First-principles data

compound; space group; system; functional; remark; result; measured
rock salt HfN; Fm-3m; -; revPBE; -; "electronic density of states near the Fermi level (within about 0.2 eV) 0.299 states/eV per atom; ⟨vF⟩ 11.00 10⁵ m/s"; -
Ba2Zr2N3F3; Cm; on the lattice of Ba2Ti2N3F3; r²SCAN; doubtful; electronic density of states near the Fermi level (within about 0.2 eV) 0.141 states/eV per atom; -
Cu3Mg2CdSb4; P-42m; -; RPBE; -; electronic density of states near the Fermi level (within about 0.2 eV) 0.467 states/eV per atom; -
Pd2AgLi; Fm-3m; on the lattice of Pd2AgCu; r²SCAN; doubtful; electronic density of states near the Fermi level (within about 0.2 eV) 0.281 states/eV per atom; -
fcc Ir; Fm-3m; -; GGA-PBEsol; -; "electronic density of states near the Fermi level (within about 0.2 eV) 0.911 states/eV per atom; ⟨vF⟩ 7.894 10⁵ m/s; modulus of rigidity (Hill average) 241.7 GPa; VRH-averaged elastic modulus E 601.0 GPa; elastic constant C11 647.5 GPa; elastic constant C12 261.4 GPa"; shear modulus = 214 GPa, Young's modulus = 524 GPa (bulk value), C11 = 600 GPa (fcc, single crystal, 298 K), C12 = 242 GPa (single crystal, 300 K)
CuAlAsI; R3m; on the lattice of CuAlAsBr; PBE+D3(BJ); -; "electronic density of states near the Fermi level (within about 0.2 eV) 0.331 states/eV per atom; ⟨vF⟩ 8.092 10⁵ m/s"; -
ZnCu2; I4/mmm; -; GGA-PBEsol; -; electronic density of states near the Fermi level (within about 0.2 eV) 0.282 states/eV per atom; -
Ho2O2Te; P-3m1; -; GGA-PBEsol; doubtful; "electronic density of states near the Fermi level (within about 0.2 eV) 1.179 states/eV per atom; spin polarization P close to the Fermi level -88.81 %"; -
TaCrMo2P4; Pmm2; -; GGA-PBEsol; -; electronic density of states near the Fermi level (within about 0.2 eV) 0.477 states/eV per atom; -
La2Sb; I4/mmm; -1% isotropic strain within the (001) plane; GGA-PBE; -; "electronic density of states near the Fermi level (within about 0.2 eV) 1.348 states/eV per atom; elastic strain energy 1.895 meV per atom; mean biaxial stress (tension positive) -0.966 GPa"; -
Li; Fm-3m; -; LDA; -; "electronic density of states near the Fermi level (within about 0.2 eV) 0.503 states/eV per atom; ⟨vF⟩ 7.813 10⁵ m/s"; -
VNi2; I4/mmm; -; rSCAN; -; "electronic density of states near the Fermi level (within about 0.2 eV) 0.646 states/eV per atom; ⟨vF⟩ 2.700 10⁵ m/s"; -
SiIn; I-4m2; -; GGA-PBE; -; "electronic density of states near the Fermi level (within about 0.2 eV) 0.498 states/eV per atom; ⟨vF⟩ 10.05 10⁵ m/s"; -
NbMoAs2; P-6m2; +1.2% shear strain between [1-100] and [11-20]; PBE+SOC; -; electronic density of states near the Fermi level (within about 0.2 eV) 0.716 states/eV per atom; -
MoAl2; I4/mmm; -; TPSS; -; "electronic density of states near the Fermi level (within about 0.2 eV) 0.915 states/eV per atom; ⟨vF⟩ 3.073 10⁵ m/s"; -
Fe3Ni4; C2/m; -3% isotropic strain within the (100) plane; GGA-PBEsol; -; "electronic density of states near the Fermi level (within about 0.2 eV) 0.981 states/eV per atom; spin polarization P close to the Fermi level -63.05 %; highest spin moment of any atom 2.592 μB"; -
body-centered tetragonal In; -; (001) biaxial strain, ε∥ = +3%, ε⊥ = 0; GGA-PBE; -; "electronic density of states near the Fermi level (within about 0.2 eV) 0.494 states/eV per atom; ⟨vF⟩ 13.48 10⁵ m/s"; -
Ge2VSbTe5; P3m1; -1.6% biaxial strain in the (0001) plane; rev-vdW-DF2; -; "electronic density of states near the Fermi level (within about 0.2 eV) 0.453 states/eV per atom; spin polarization P close to the Fermi level 91.11 %; highest spin moment of any atom 2.084 μB; elastic strain energy 3.848 meV per atom; mean biaxial stress (tension positive) -1.341 GPa"; -
RuCoNi; Cm; (100) biaxial strain, ε∥ = +2.4%, ε⊥ = 0; GGA-PBEsol; -; "electronic density of states near the Fermi level (within about 0.2 eV) 1.387 states/eV per atom; spin polarization P close to the Fermi level -15.37 %; highest spin moment of any atom 1.498 μB; elastic strain energy 21.73 meV per atom; mean biaxial stress (tension positive) 12.08 GPa"; -
Mg2TlAl; F-43m; -; GGA-PBE; -; electronic density of states near the Fermi level (within about 0.2 eV) 0.419 states/eV per atom; -
NaGaSeTe; R3m; at the lattice parameters of InGaSeTe; PBE+D3(BJ); -; "electronic density of states near the Fermi level (within about 0.2 eV) 0.715 states/eV per atom; ⟨vF⟩ 2.409 10⁵ m/s"; -
NiZnPBr; R3m; -; LDA; -; "electronic density of states near the Fermi level (within about 0.2 eV) 0.534 states/eV per atom; ⟨vF⟩ 4.369 10⁵ m/s"; -
AgAlO2; I4mm; pressurized to 8 GPa; r²SCAN+D3(BJ); -; "electronic density of states near the Fermi level (within about 0.2 eV) 0.179 states/eV per atom; ⟨vF⟩ 3.197 10⁵ m/s"; -
fcc Ta; -; -; r²SCAN; -; "electronic density of states near the Fermi level (within about 0.2 eV) 1.150 states/eV per atom; ⟨vF⟩ 5.778 10⁵ m/s"; -